| formula | space group | method | remark | result |
|---|---|---|---|---|
| Al2Ti2C3 | C2/m | MACE-MPA-0 (machine-learned potential) | - | Hill-averaged shear modulus GH 103.7 GPa; polycrystalline Young's modulus (Hill) 253.4 GPa; Poisson's ratio (Voigt–Reuss–Hill average) 0.222; longitudinal wave velocity of the polycrystalline aggregate 8.708 km s⁻¹; polycrystalline transverse sound velocity 5.204 km s⁻¹; Debye temperature derived from elastic moduli 759.4 K |
| RhNiAl2 | Fm-3m | MACE-MPA-0 (machine-learned potential) | - | Hill-averaged shear modulus GH 63.30 GPa; polycrystalline Young's modulus (Hill) 170.0 GPa; elastic constant C11 220.3 GPa; elastic constant C12 161.0 GPa; elastic constant C44 104.5 GPa; Poisson's ratio (Voigt–Reuss–Hill average) 0.343 |
| NiIn5 | Pmma | MACE-MPA-0 (machine-learned potential) | - | Hill-averaged shear modulus GH 12.04 GPa; polycrystalline Young's modulus (Hill) 33.37 GPa; Poisson's ratio (Voigt–Reuss–Hill average) 0.385; longitudinal wave velocity of the polycrystalline aggregate 2.918 km s⁻¹; polycrystalline transverse sound velocity 1.261 km s⁻¹; Debye temperature derived from elastic moduli 148.9 K |
| ZrLiCsF6 | P-31c | PET-MAD-S 1.6+D3(BJ) (machine-learned potential) | - | Hill-averaged shear modulus GH 11.38 GPa; polycrystalline Young's modulus (Hill) 30.12 GPa; max. Γ phonon freq. (computed cell) 602.8 cm⁻¹; energy relative to the P312 ordering -0.123 meV atom⁻¹; Poisson's ratio (Voigt–Reuss–Hill average) 0.323; longitudinal wave velocity of the polycrystalline aggregate 3.530 km s⁻¹ |
| Mg2Cd3ZnSe6 | P2/m | SevenNet-0 (machine-learned potential) | - | Hill-averaged shear modulus GH 18.18 GPa; polycrystalline Young's modulus (Hill) 45.55 GPa; Poisson's ratio (Voigt–Reuss–Hill average) 0.252; longitudinal wave velocity of the polycrystalline aggregate 3.146 km s⁻¹; polycrystalline transverse sound velocity 1.810 km s⁻¹; Debye temperature derived from elastic moduli 210.2 K |
| Ag2ZnAlTe4 | Aem2 | PET-OMat-S (machine-learned potential) | - | Hill-averaged shear modulus GH 11.76 GPa; polycrystalline Young's modulus (Hill) 32.20 GPa; max. Γ phonon freq. (computed cell) 308.8 cm⁻¹; energy relative to the I-4 ordering 8.849 meV atom⁻¹; Poisson's ratio (Voigt–Reuss–Hill average) 0.369; longitudinal wave velocity of the polycrystalline aggregate 3.219 km s⁻¹ |
| Ta2LaCsO6 | Fm-3m | MACE-MPA-0 (machine-learned potential) | - | Hill-averaged shear modulus GH 63.82 GPa; polycrystalline Young's modulus (Hill) 171.1 GPa; elastic constant C11 330.2 GPa; elastic constant C12 103.6 GPa; elastic constant C44 42.60 GPa; Poisson's ratio (Voigt–Reuss–Hill average) 0.341 |
| Al6NiRh5 | Cmmm | SevenNet-l3i5 (machine-learned potential) | - | Hill-averaged shear modulus GH 44.12 GPa; polycrystalline Young's modulus (Hill) 122.9 GPa; Poisson's ratio (Voigt–Reuss–Hill average) 0.393; longitudinal wave velocity of the polycrystalline aggregate 5.738 km s⁻¹; polycrystalline transverse sound velocity 2.413 km s⁻¹; Debye temperature derived from elastic moduli 341.8 K |
| KNa2Cl3 | P-3m1 | PET-OMAD-S (machine-learned potential) | - | Hill-averaged shear modulus GH 13.08 GPa; polycrystalline Young's modulus (Hill) 32.85 GPa; elastic constant C11 36.84 GPa; elastic constant C12 13.09 GPa; elastic constant C13 15.68 GPa; elastic constant C33 39.24 GPa |
| Co4NbTi | F-43m | MACE-MPA-0 (machine-learned potential) | - | Hill-averaged shear modulus GH 67.00 GPa; polycrystalline Young's modulus (Hill) 181.1 GPa; elastic constant C11 278.5 GPa; elastic constant C12 165.1 GPa; elastic constant C44 74.90 GPa; Poisson's ratio (Voigt–Reuss–Hill average) 0.351 |
| Co3NiRu3 | R3m | PET-OMat-S (machine-learned potential) | - | Hill-averaged shear modulus GH 119.4 GPa; polycrystalline Young's modulus (Hill) 300.9 GPa; elastic constant C11 404.6 GPa; elastic constant C12 144.4 GPa; elastic constant C13 97.18 GPa; elastic constant C33 397.8 GPa |
| PbCaP2O8 | C2/c | MACE-MPA-0+D3(BJ) (machine-learned potential) | - | Hill-averaged shear modulus GH 40.10 GPa; polycrystalline Young's modulus (Hill) 99.38 GPa; Poisson's ratio (Voigt–Reuss–Hill average) 0.239; longitudinal wave velocity of the polycrystalline aggregate 5.100 km s⁻¹; polycrystalline transverse sound velocity 2.986 km s⁻¹; Debye temperature derived from elastic moduli 414.5 K |
| LaNiRuGe2 | P4/nmm | PET-OMat-S (machine-learned potential) | - | Hill-averaged shear modulus GH 47.76 GPa; polycrystalline Young's modulus (Hill) 125.9 GPa; elastic constant C11 181.8 GPa; elastic constant C12 68.39 GPa; elastic constant C13 95.02 GPa; elastic constant C33 156.6 GPa |
| In2Lu6N | Fm-3m | PET-OMat-S (machine-learned potential) | - | Hill-averaged shear modulus GH 44.44 GPa; polycrystalline Young's modulus (Hill) 109.3 GPa; elastic constant C11 114.0 GPa; elastic constant C12 44.37 GPa; elastic constant C44 52.30 GPa; Poisson's ratio (Voigt–Reuss–Hill average) 0.230 |
| NbSI2 | C2 | PET-OMAD-S+D3(BJ) (machine-learned potential) | doubtful: it relaxed to a cell whose proportions differ from the given one's by over 8% | Hill-averaged shear modulus GH 23.55 GPa; polycrystalline Young's modulus (Hill) 56.43 GPa; Poisson's ratio (Voigt–Reuss–Hill average) 0.198 |
| Ni2MgSi3 | I4/mmm | PET-OMat-S (machine-learned potential) | - | Hill-averaged shear modulus GH 29.28 GPa; polycrystalline Young's modulus (Hill) 80.92 GPa; elastic constant C11 156.3 GPa; elastic constant C12 59.12 GPa; elastic constant C13 112.5 GPa; elastic constant C33 209.8 GPa |